compound  space group  system  functional  remark  result
SrIr2Si2  I4/mmm  (100) surface, 8.2 Å film  HSE06  -  density of electronic states g(E) within roughly 0.2 eV on either side of the Fermi level 0.250 states/eV per atom
Ir4Al  -  (100) surface slab, slab thickness ca. 9 Å, Miller indices {310} referred to the underlying cubic lattice  PBEsol+SOC  -  density of electronic states g(E) within roughly 0.2 eV on either side of the Fermi level 0.926 states/eV per atom
Mn2FeGa  No. 225  -  HSE06  -  density of electronic states g(E) within roughly 0.2 eV on either side of the Fermi level 0.434 states/eV per atom; spin polarisation of the electronic states near the Fermi level -31.79 %; largest atomic spin magnetic moment 3.585 μB
ZrTi2Fe3  No. 123  -  PBEsol  -  density of electronic states g(E) within roughly 0.2 eV on either side of the Fermi level 0.430 states/eV per atom; GH 80.42 GPa; Young's modulus (Voigt–Reuss–Hill average) 212.1 GPa; single-crystal elastic constant C11 357.5 GPa; single-crystal elastic constant C12 98.57 GPa; single-crystal elastic constant C13 121.4 GPa
Pd4Au3Sn  No. 139  (100) facet, film thickness 4.2 Å  HSE06  doubtful  density of electronic states g(E) within roughly 0.2 eV on either side of the Fermi level 0.409 states/eV per atom
Hf2Mn3Ga  P63/mmc  (10-10) surface, 12.7 Å film  r2SCAN+rVV10  -  density of electronic states g(E) within roughly 0.2 eV on either side of the Fermi level 0.798 states/eV per atom; spin polarisation of the electronic states near the Fermi level -32.53 %; largest atomic spin magnetic moment 4.019 μB
ScZrZn3  No. 63  (010) facet, film thickness 12.7 Å  HSE06  -  density of electronic states g(E) within roughly 0.2 eV on either side of the Fermi level 0.545 states/eV per atom
LaIr2GaGe  No. 129  (100) facet, film thickness 12.6 Å  PBEsol  -  density of electronic states g(E) within roughly 0.2 eV on either side of the Fermi level 0.559 states/eV per atom
SrLa2P  No. 160  (11-20) facet, film thickness 8.1 Å  HSE06  -  density of electronic states g(E) within roughly 0.2 eV on either side of the Fermi level 1.047 states/eV per atom
PtNi3Si4  P21/m  (010) surface, 5.1 Å film  r2SCAN  -  density of electronic states g(E) within roughly 0.2 eV on either side of the Fermi level 0.427 states/eV per atom
SrY2Ni4Ga2  C2/m  (001) surface, 7.8 Å film  r2SCAN+rVV10  doubtful  density of electronic states g(E) within roughly 0.2 eV on either side of the Fermi level 0.642 states/eV per atom
LaRhSi2  Cmcm  (001) surface, 4.2 Å film  HSE12s+SOC  -  density of electronic states g(E) within roughly 0.2 eV on either side of the Fermi level 0.678 states/eV per atom
Ni2AuGa  No. 51  -  TM  -  density of electronic states g(E) within roughly 0.2 eV on either side of the Fermi level 0.535 states/eV per atom
Pt4PdZn5  P4/mmm  -  PBEsol  -  density of electronic states g(E) within roughly 0.2 eV on either side of the Fermi level 0.221 states/eV per atom
Ca5Zn4Ge  P4/mmm  (110) surface, 7.6 Å film  PBEsol  -  density of electronic states g(E) within roughly 0.2 eV on either side of the Fermi level 0.735 states/eV per atom
WCr  No. 74  (001) facet, film thickness 4.3 Å  r2SCAN  -  density of electronic states g(E) within roughly 0.2 eV on either side of the Fermi level 1.116 states/eV per atom
Au2Ag6Sb  No. 71  (010) facet, film thickness 8.7 Å  r2SCAN  -  density of electronic states g(E) within roughly 0.2 eV on either side of the Fermi level 0.278 states/eV per atom
Pd2Ge  I4/mmm  -  HSE06  -  density of electronic states g(E) within roughly 0.2 eV on either side of the Fermi level 0.244 states/eV per atom; Fermi velocity averaged over the Fermi surface 11.04 10⁵ m/s
Sc3SiSe2  C2/c  (010) surface, 11.4 Å film  TM  -  density of electronic states g(E) within roughly 0.2 eV on either side of the Fermi level 0.587 states/eV per atom
WPd2Ag  No. 123  -  HSE12s  -  density of electronic states g(E) within roughly 0.2 eV on either side of the Fermi level 0.409 states/eV per atom; Fermi velocity averaged over the Fermi surface 7.126 10⁵ m/s
Ti2MoCu  No. 225  -  WC  -  density of electronic states g(E) within roughly 0.2 eV on either side of the Fermi level 0.813 states/eV per atom; Fermi velocity averaged over the Fermi surface 3.406 10⁵ m/s
PdAg2GaF6  No. 2  (110) facet, film thickness 9.7 Å  r2SCAN+SOC  doubtful: the cells may differ in a second way, such as a distortion that only some of them made, so their differences needn't come from the stated change  density of electronic states g(E) within roughly 0.2 eV on either side of the Fermi level 0.357 states/eV per atom
In2Te  No. 12  -  HSE06  -  density of electronic states g(E) within roughly 0.2 eV on either side of the Fermi level 0.294 states/eV per atom
CeO  Fm-3m  (001) surface, 12.3 Å film  GAM  -  density of electronic states g(E) within roughly 0.2 eV on either side of the Fermi level 5.020 states/eV per atom
NiCu4Al2  R3m  -  HSE06  -  density of electronic states g(E) within roughly 0.2 eV on either side of the Fermi level 0.234 states/eV per atom
U2N2Te  No. 139  (101) facet, film thickness 3.7 Å  LDA  -  density of electronic states g(E) within roughly 0.2 eV on either side of the Fermi level 2.892 states/eV per atom; spin polarisation of the electronic states near the Fermi level 97.17 %; largest atomic spin magnetic moment 1.419 μB
LaY4Au5  No. 123  (110) facet, film thickness 7.5 Å  HSE06  -  density of electronic states g(E) within roughly 0.2 eV on either side of the Fermi level 0.637 states/eV per atom
ScGe3  No. 63  (001) facet, film thickness 9.5 Å  HSE06  -  density of electronic states g(E) within roughly 0.2 eV on either side of the Fermi level 0.377 states/eV per atom
ZrCuGeAs  No. 129  (100) facet, film thickness 9.2 Å  r2SCAN  -  density of electronic states g(E) within roughly 0.2 eV on either side of the Fermi level 0.379 states/eV per atom
ZrIr2Si  -  (001) film, about 10 Å thick (on the ordered crystal's own axes), with Ru for the outermost Ir  MS-PBEl  -  density of electronic states g(E) within roughly 0.2 eV on either side of the Fermi level 0.752 states/eV per atom
Co5Ge3  No. 193  (10-11) facet, film thickness 3.7 Å  LDA  -  density of electronic states g(E) within roughly 0.2 eV on either side of the Fermi level 1.366 states/eV per atom; spin polarisation of the electronic states near the Fermi level -59.25 %; largest atomic spin magnetic moment 1.578 μB
Mo5Ir4Ni  No. 123  (101) facet, film thickness 10.8 Å  PBEsol  -  density of electronic states g(E) within roughly 0.2 eV on either side of the Fermi level 0.872 states/eV per atom